First-principles data

Q: What does r2SCAN+D3(BJ)-ATM give for ordered Si0.25Ge0.75SSe (No. 1) (remark: doubtful: it includes the strain energy of another functional's geometry)?
A: The GeSSe–SiSSe mixing energy (Cc endmembers as reference) is -1.731 meV per atom.